Computed values

## low-density non-crystalline InGaZnO4 (mass density 4.75 g/cm³), Ga atom (bonded to 4 O at 1.84 to 1.86 Å), defect-free, quenched sample 1
LAK on r²SCAN geometries results
remark: such values missed their lab check; a learned potential made the glass
quadrupole coupling C_Q of ⁷¹Ga: 17.0 MHz